Crystal  Case  Functional  Remark  N_broken, slab bonds still broken between remaining atoms after relaxing  Number of new bonds in the slab between the atoms that remain, after relaxing
single-layer WSe2  one impact of a neutral 35 eV Ar atom, normal incidence, impact line 0.51 Å from a top Se atom and 1.48 Å from a W atom 1.7 Å below the top, slab at 0 K  r2SCAN molecular dynamics  not checked against measurements; a longer run might end differently; one trajectory, not a mean  0.00  0.00